First-principles data

Crystal	Space group	System	Method	Remark	Result
orthorhombic Na$_2$LiTlI$_4$	Cmmm, orthorhombic	-	PET-MAD-S 1.6 (machine-learned potential)	-	atomic volume 34.0 Å3/atom
cubic Gd$_3$CoSn	Pm$\bar{3}$m, cubic	-	PBEsol	-	lowest ω$_{opt}$(Γ) (< 0 if imaginary) 59.41 cm-1
Hf2ZrLiN	P4/mmm	-	r2SCAN	-	theoretical density 8.925 g/cm3; mean distance to the closest neighbouring atom 2.394 Å; cell parameter a 4.404 Å; c 4.501 Å; mean distance d$_{avg}$ of the 12 nearest atoms from the Li site 3.137 Å
HfTiAg2	P4mm	-	PBEsol	-	mean ρ$_0$ × λ over crystal directions 13.26 10⁻¹⁶ Ω m²; in-plane ρλ product 11.71 10⁻¹⁶ Ω m²; (ρλ)_c 18.00 10⁻¹⁶ Ω m²; Poisson's ratio ν$_H$ in the Hill approximation 0.311; longitudinal sound speed in the polycrystalline material 4.475 km s⁻¹; transverse wave speed c$_T$ in a polycrystalline solid 2.345 km s⁻¹
cubic CaHe$_2$SnF$_6$	Fm$\bar{3}$m, cubic	-	TASK	doubtful	average electron effective mass 1.06 m₀
trigonal Al$_2$Ga$_2$N$_3$As	P3m1, trigonal	-	LDA	-	near-Fermi-level density of states (DOS, window half-width ≈ 0.2 eV) 0.134 states/eV per atom
monoclinic Cs$_2$KRbPt$_2$C$_4$	Cm, monoclinic	-	r2SCAN	doubtful	average electron effective mass 0.35 m₀
rock-salt titanium(IV) carbide	-	uniaxial strain ε = +1% along [110]	HSE06	-	lowest ω$_{opt}$(Γ) (< 0 if imaginary) 511.5 cm-1
Ti2NbIn	Fm-3m	-	r2SCAN	-	cell parameter a 6.594 Å; theoretical density 7.029 g/cm3; mean distance to the closest neighbouring atom 2.855 Å
rhombohedral potassium azide	R$\bar{3}$m, rhombohedral	-	PET-OMAD-S (machine-learned potential)	-	G$_{VRH}$ 3.77 GPa; isotropic Young's modulus in the Voigt–Reuss–Hill (VRH) scheme 10.50 GPa; elastic modulus C$_{11}$ 21.94 GPa; elastic modulus C$_{12}$ 7.69 GPa; elastic modulus C$_{13}$ 15.41 GPa; elastic modulus C$_{33}$ 44.25 GPa
tetragonal Ag$_2$Si	P4/nmm, tetragonal	-	r2SCAN	-	formation enthalpy 0.33 eV per atom
trigonal CaPtWO$_6$	P312, trigonal	-	PBEsol	-	elastic modulus C$_{13}$ 75.07 GPa; elastic modulus C$_{33}$ 106.0 GPa; elastic modulus C$_{44}$ 43.28 GPa; Poisson's ratio ν$_H$ in the Hill approximation 0.321; longitudinal sound speed in the polycrystalline material 4.718 km s⁻¹; transverse wave speed c$_T$ in a polycrystalline solid 2.423 km s⁻¹